1. gas-phase reaction ScCl3(NHMe2) → ScCl3 + HNMe2: PBE0-D3(BJ) Sc-N distance to the leaving ligand in the reactant 2.235 Å, total Wiberg-Mayer bond order to the leaving ligand 0.41, relaxed force constant of the bond that breaks 119 N/m, Bader charge on the leaving ligand in the reactant 0.11 e, electronic dissociation energy to unrelaxed fragments 190 kJ/mol
2. gas-phase reaction ScCp2(NHMe) → ScCp2 + NHMe: PBE0-D3(BJ) Sc-N distance to the leaving ligand in the reactant 2.005 Å, total Wiberg-Mayer bond order to the leaving ligand 0.97, relaxed force constant of the bond that breaks 249 N/m, Bader charge on the leaving ligand in the reactant -0.61 e, electronic dissociation energy to unrelaxed fragments 378 kJ/mol
3. gas-phase reaction ScCp2(NEtMe) → ScCp2 + NEtMe: PBE0-D3(BJ) Sc-N distance to the leaving ligand in the reactant 2.041 Å, total Wiberg-Mayer bond order to the leaving ligand 0.89, relaxed force constant of the bond that breaks 217 N/m, Bader charge on the leaving ligand in the reactant -0.63 e, electronic dissociation energy to unrelaxed fragments 348 kJ/mol